First-principles data

NbWMo$_{2}$ [P4/mmm]; HSE06 (remark: without LO-TO splitting); highest Γ-point phonon frequency 280 cm^-1
NaZnSeH [R$\bar{3}$m]; r2SCAN (remark: without LO-TO splitting); highest Γ-point phonon frequency 1677 cm^-1
LaYPdZn [F$\bar{4}$3m]; PET-MAD-S 1.6 (machine-learned potential) (remark: without LO-TO splitting); highest Γ-point phonon frequency 130 cm^-1
SbB3N4 [P-4m2]; GFN1-xTB (tight binding) (remark: without LO-TO splitting); highest Γ-point phonon frequency 1006 cm^-1
Hf$_{4}$Nb$_{4}$ZnIn [Cmmm]; PBEsol (remark: without LO-TO splitting); highest Γ-point phonon frequency 222 cm^-1
Pb$_{2}$HfO$_{4}$ [P4$_{2}$/mbc]; MACE-MPA-0 (machine-learned potential) (remark: without LO-TO splitting); highest Γ-point phonon frequency 606 cm^-1
Be2ZnCdSe4 [I-4]; r2SCAN (remark: without LO-TO splitting); highest Γ-point phonon frequency 501 cm^-1
TaNb2Au6 [R-3m], at 8 GPa; HSE06 (remark: without LO-TO splitting); highest Γ-point phonon frequency 202 cm^-1
Mg4ZnSSe4 [R3m]; r2SCAN (remark: without LO-TO splitting); highest Γ-point phonon frequency 377 cm^-1
PbSnS$_{2}$ [P4/mmm]; PET-OMAD-S (machine-learned potential) (remark: without LO-TO splitting); highest Γ-point phonon frequency 139 cm^-1
Pd$_{3}$Cu$_{2}$Ge [Cmmm], -3% uniaxial strain along [010], other dimensions held; PET-MAD-S 1.6 (machine-learned potential) (remark: without LO-TO splitting); highest Γ-point phonon frequency 230 cm^-1
CoBiS [Pmn2$_{1}$], +0.75% biaxial strain in the (010) plane; r2SCAN (remark: without LO-TO splitting); highest Γ-point phonon frequency 316 cm^-1